crystal, space group, case, theory, result
GaAl2N3, Cmc21, (310) surface, r2SCAN meta-GGA, E_surf 2.22 J m-2
Be3ScN3, #148, -, r2SCAN meta-GGA, modulus of rigidity 170 GPa; Young's modulus 400 GPa
Ti25Pd27Sn26, #146, "Va_Sn⁰ center, in the tin-rich limit", r2SCAN meta-GGA, ΔE_f 2.45 eV
Sr9Lu3ScGa2O18, #147, -, r2SCAN meta-GGA, total magnetic moment per atom 0.00 μB/atom
YBi7O12, #1, -, r2SCAN meta-GGA, ρ_calc 8.42 g cm⁻³; energy relative to the most stable decomposition products 49 meV/atom; atomisation energy per atom 4.25 eV atom⁻¹
zavaritskite (BiOF), -, -, r2SCAN+D4, bulk elastic modulus 106 GPa
Ba12Ni2Bi5Te, #6, -, r2SCAN+rVV10, ρ_calc 6.07 g cm⁻³; energy relative to the most stable decomposition products 89 meV/atom; atomisation energy per atom 3.48 eV atom⁻¹; density of states at the Fermi energy 0.42 per eV per atom
B2 LuIr, #221, (211) face, r2SCAN meta-GGA, E_vac − E_F 3.47 eV
CsMgSiTe3, #12, -, r2SCAN+rVV10, mean atomic volume 35.9 Å³ per atom
Pd4Pb, R-3m, (10-14) surface, r2SCAN meta-GGA, E_surf 1.21 J m-2
MnNb3O6, #182, -, r2SCAN meta-GGA, ρ_calc 5.87 g cm⁻³; energy relative to the most stable decomposition products 52 meV/atom; density of states at the Fermi energy 0.32 per eV per atom
Cu2NiSi, #11, -, r2SCAN meta-GGA, total magnetic moment per atom 0.00 μB/atom
HgZnBe2Te4, I-4, -, G0W0 from r2SCAN (with r2SCAN's spin-orbit coupling added), minimum vertical band gap from one-shot GW with spin-orbit coupling 2.27 eV; theoretical difference between the direct and fundamental band gaps (G0W0+SOC) 0.07 eV
SrLaIr4, #166, -, r2SCAN meta-GGA, specific surface energy of the easiest face in its most favourable termination 0.98 J m-2; work function of the most stable termination of the lowest-energy surface 1.80 eV
Cu5TeS3, #62, -, r2SCAN meta-GGA, mean atomic volume 17.7 Å³ per atom
KTi2O2N, #194, (0001) face, r2SCAN meta-GGA, E_vac − E_F 2.71 eV
PrOs2, #227, (111) face, r2SCAN+rVV10, E_vac − E_F 2.61 eV
TiGe6NbMoF24, #2, -, r2SCAN+U+rVV10, ρ_calc 3.93 g cm⁻³; energy relative to the most stable decomposition products 20 meV/atom
LiZnVO4, R3, -, r2SCAN meta-GGA, modulus of rigidity 24 GPa; Young's modulus 65 GPa
Ga2TaSbO8, #13, carriers: electrons, "HSE06 with spin-orbit coupling where it matters, over all directions", electron effective mass m* 0.45 m0
GdDy3Ni4, #6, (201) face, r2SCAN meta-GGA, E_surf 1.25 J m-2
Y3BiO6, #148, -, HSEsol, mean atomic volume 15.1 Å³ per atom
Li3Ru17, P-6m2, -, r2SCAN meta-GGA, theoretical energy band gap 0.00 eV
La3AsSe3, #161, Va_Se⁰ center, r2SCAN meta-GGA, ΔM_tot per vacancy 0.00 Bohr magnetons
FeO, #139, (100) face, r2SCAN+U+rVV10, E_surf 1.14 J m-2
TlLa2SbO6, #14, -, HSE06 hybrid DFT, theoretical energy band gap 4.08 eV
SrCu2O4, #65, (021) face, the study of adsorption in HSE06+D4 (starting from r2SCAN's structures), OH adsorption energy (HSE06+D4) 1.93 eV
Mg2CrN3, #2, -, r2SCAN meta-GGA, formation enthalpy -0.75 eV atom⁻¹
Cu2HgSiTe2S2, #5, -, "derived from HSE06, and from the study of doping limits (r2SCAN, against HSE06's band edges)", energy difference between the n-type and p-type doping limits 0.64 eV
Fe4SnSb3, #38, -, r2SCAN meta-GGA, formation enthalpy 0.09 eV atom⁻¹
Be4Se3S, #121, -, HSE06 hybrid DFT, total magnetic moment per atom 0.00 μB/atom
LuTiO3, Pnma, -, r2SCAN meta-GGA, mean atomic volume 11.2 Å³ per atom